O3-CrNaO₂ in R-3m; PBE+U; V/N: 10.7 Å^3/atom